First-principles data

## Cd2Zn3S4Se (100) in Imm2, 7.9 Å slab
PET-OMat-S (machine-learned potential) results
surface energy σ: 0.33 J/m²

## silver gallium telluride (11-20) in R3m, 8.9 Å slab
PET-MAD-S 1.6 (machine-learned potential) results
surface energy σ: 0.15 J/m²

## BaAu6Ge in R-3m, (11-20) surface, 10.2 Å film
hybrid DFT (HSE06) results
electronic DOS in a window of about ±0.2 eV centered on the Fermi energy: 0.206 states/eV per atom

## LuTlPo2 (11-20) in R-3m, 6.6 Å slab
hybrid DFT (HSE06) results
CBM depth below vacuum: 3.43 eV

## TaTe2Br2 in C2/m
HISS results
calculated energy gap: 0.00 eV

## TiTaMo2Co12 in P-6m2, neutral Ti on the Mo site, 48-atom host supercell, chemical potentials taken from the elemental phases
OFR2 results
remark: doubtful: it includes the strain energy of another functional's geometry
energy of formation: -0.76 eV

## gallium-III (101) in I4/mmm, 9.5 Å slab
DFT-PBEsol results
remark: doubtful
electronic DOS in a window of about ±0.2 eV centered on the Fermi energy: 0.300 states/eV per atom

## VHf4TaC6 in P1, neutral C vacancy (next to 4 Hf and 2 V), 36-atom cell
DFT-PBEsol results
electronic DOS in a window of about ±0.4 eV centered on the Fermi energy: 0.274 states/eV per atom

## GaAlSb2 in C222, neutral Ga-on-Al antisite (site 2 of 2), 24-atom cell
hybrid DFT (HSE06) results
calculated largest energy gap near the Fermi level: 1.232 eV
calculated E_LUMO − E_HOMO: 1.232 eV

## Ru2Ni (001) in Cmcm, 8.4 Å slab
DFT (r2SCAN) results
⟨dNN⟩: 2.533 Å
film thickness (nucleus to nucleus): 6.287 Å
shortest interatomic distance: 2.522 Å

## Ag2GeTe3 (110) in Cmc21, 19.8 Å slab
HISS results
E_vac − E_VBM: 5.68 eV

## Sc6Sb3AsSe2 (010) in C2/m, 17.7 Å slab
vdW-DF-cx results
remark: doubtful: it includes the strain energy of another functional's geometry
surface energy σ: 1.14 J/m²

## ZrPtPd2 in Cmcm
DFT (r2SCAN) results
E_form: -0.96 eV per atom

## LaRuFeP2 in I-4m2
DFT-PBEsol results
lowest optical phonon frequency at Γ (imaginary shown as negative): 114.3 1/cm

## BaCuSe2 (001) in P4/nmm, 9.4 Å slab
HSE12s results
calculated energy gap: 0.00 eV

## magnesia (11-20) in P63mc, 8.1 Å slab
hybrid DFT (HSE06) results
calculated direct gap Eg,dir: 4.449 eV
expt.: bulk MgO (rocksalt, Fm-3m): band gap 7.5 eV (direct)

## Sr3Mg2Au3Sn in Amm2
DFT (r2SCAN) results
average volume per atom: 26.4 Å^3/atom

## VMoTaO6 (101) in P-421m, 8.3 Å slab
hybrid DFT (HSE06) results
CBM depth below vacuum: 4.35 eV

## HfTa5C6 in C2/m, Ti substituting for Ta (site 3 of 3), on 1 of 15 sublattice sites
DFT (r2SCAN) results
electronic DOS in a window of about ±0.4 eV centered on the Fermi energy: 0.266 states/eV per atom

## Al8N7P in Cm, neutral N vacancy (site 6 of 7), cell size N_atoms = 32
DFT (r2SCAN) results
total spin moment per cell: 1 μ_B
max. atomic spin moment ms: 0.062 μ_B

## V3Pt2 in Fmmm
DFT-PBEsol results
electronic DOS in a window of about ±0.4 eV centered on the Fermi energy: 0.876 states/eV per atom

## La2RhPdGe4 (110) in Amm2, 7.7 Å slab
optB88-vdW results
remark: doubtful: it includes the strain energy of another functional's geometry
surface energy σ: 1.23 J/m²

## Y2NiAs2 in P63/mmc, Sc substituting for Y, on 1 of 12 sublattice sites
PET-OMat-S (machine-learned potential) results
substitution energy: 0.47 eV

## Cu5Co2PtNi6 in Cm
DFT (r2SCAN) results
average volume per atom: 11.3 Å^3/atom